DFT results

r2SCAN predicts that Ta2ReMn (Fm-3m) has a B$_{0}$ of 272 GPa.
r2SCAN gives Nb$_{15}$CrO$_{13}$ (P4/mmm) a rigidity modulus of 127 GPa and a Young's modulus of 323 GPa.
r2SCAN gives Co4B2H (I-42m) a cell volume per atom of 7.7 Å³/atom.
r2SCAN predicts that MnNaC (P4/nmm) has a rigidity modulus of 47 GPa and a Young's modulus of 116 GPa.
diffusion Monte Carlo on cohesion (with LDA's fixed nodes) predicts that Ca2NI (R-3m) has an E$_{coh}$ (DMC) of 3.84 eV/atom.
r2SCAN+rVV10 gives GeNbSb2O5 (P21) (no spin) a mass density of 5.81 g/cm³ and a cohesive energy per atom of 5.22 eV/atom.
r2SCAN+rVV10 gives WTaAlO$_{7}$ (P1) a cell volume per atom of 10.7 Å³/atom.
r2SCAN gives Sc2V5Co6Sn2Sb5 (I-4m2) a cell volume per atom of 17.4 Å³/atom.
r2SCAN predicts that Mn5FeIr2 (P4/mmm) has a maximum local moment m$_{max}$ of 3.70 μB, a magnetization of 0.67 T, a magnitude of the spin polarization at the Fermi level of 35 % and an energy by which FM order is favored over the best competing order of -348 meV per magnetic atom.
r2SCAN+U predicts that Ni$_{2}$MnO$_{5}$B (P2$_{1}$/m) has a mass density of 5.15 g/cm³ and an energy relative to competing phases of 50 meV/atom.
r2SCAN gives OsFe (P4/nmm) a theoretical band gap of 0.00 eV.
r2SCAN predicts that AlMn$_{4}$MgB$_{4}$ (Pmmm) has a net spin moment of 0.00 μB/atom.
r2SCAN+rVV10 predicts that Ni$_{2}$GeTe$_{5}$ (P$\bar{3}$m1) has a cell volume per atom of 24.1 Å³/atom.
r2SCAN+U predicts that Os$_{2}$Ti$_{2}$Cu$_{3}$O$_{12}$ (Pn$\bar{3}$) has a B$_{0}$ of 237 GPa.
r2SCAN predicts that Ru$_{2}$CaSe$_{5}$ (Pmn2$_{1}$) has a formation energy per atom of -0.75 eV/atom.
r2SCAN+rVV10 gives Hf$_{2}$PNSe (R$\bar{3}$m) a mass density of 8.80 g/cm³, an energy relative to competing phases of 46 meV/atom, a cohesive energy per atom of 6.49 eV/atom and a total density of states (TDOS) at E$_{F}$ of 0.09 per eV per atom.
r2SCAN+rVV10 gives In$_{2}$CuNaTe$_{4}$ (I$\bar{4}$) a rigidity modulus of 10 GPa and a Young's modulus of 28 GPa.
r2SCAN gives AlYB$_{4}$ (Pbam) a net spin moment of 0.00 μB/atom.
r2SCAN predicts that MnTa$_{2}$Mg (P4/nmm) has a formation energy per atom of -0.04 eV/atom.
spin-polarised G0W0 from HSE06 (with r2SCAN+U's spin-orbit coupling added) predicts that Cu2NiSiO6 (R3) (start: HSE06) has a QP band gap E$_{g}$ (G0W0/HSE06, with SOC) of 1.28 eV, a CBM spin splitting (G0W0+SOC, HSE06 starting point) of 4.01 eV and an offset of the lowest unoccupied d level above the conduction band edge from HSE06-based G₀W₀ including spin-orbit coupling of 0.00 eV.
r2SCAN gives AlFe$_{3}$NbSc (R3m) a cell volume per atom of 14.5 Å³/atom.
r2SCAN predicts that AlCoFe$_{18}$Mo$_{4}$Lu$_{12}$ (P$\bar{3}$m1) has a rigidity modulus of 55 GPa and a Young's modulus of 142 GPa.
r2SCAN+rVV10 predicts that Au$_{3}$V$_{2}$P$_{3}$ (Pmmn) has a cell volume per atom of 15.2 Å³/atom.
r2SCAN gives the (201) surface of ScNi4P2 (P42/mnm) (no spin) a workfunction of 4.44 eV.
r2SCAN+U predicts that BeTi2O4 (P21/c) has a formation energy per atom of -3.11 eV/atom.
r2SCAN+rVV10 gives PtCsFrSb$_{2}$ (Cmcm) a B$_{0}$ of 19 GPa.
DD-r2SCANH with spin-orbit coupling gives Ag$_{2}$Se (C2/m) a smallest vertical gap relative to the band gap E$_{g}$, both from DD-r2SCANH of 0.10 eV.
r2SCAN+rVV10 predicts that Ta$_{3}$Sb$_{4}$ (C2/m) has a formation energy per atom of -0.06 eV/atom.
r2SCAN predicts that RhYSb (Pnma) has a formation energy per atom of -1.12 eV/atom.
HSE06 predicts that VTa$_{7}$Zn$_{4}$Mg$_{4}$Li$_{4}$N$_{20}$ (P1) has a mass density of 6.47 g/cm³ and an energy relative to competing phases of 57 meV/atom.
r2SCAN predicts that the (20$\bar{2}$1) AlIBr$_{2}$ surface (P3$_{1}$12) (remark: perhaps lowered by a distortion) has a surface formation energy of 0.16 J m⁻².
r2SCAN+U gives Fe$_{7}$O$_{11}$ (C2/c) a theoretical band gap of 0.38 eV.